Computed values

## tetragonal LaTi₂Co₂ (No. 139)
r²SCAN results
unscreened Drude ħω_p: 3.65 eV
lowest of the three principal unscreened plasma energies: 2.90 eV
lowest bulk plasmon energy: 13.15 eV
αs (opaque sample): 40 %
daylight transmittance of a 10 nm film: 16 %
energy width ΔE of the hyperbolic window: 0.00 eV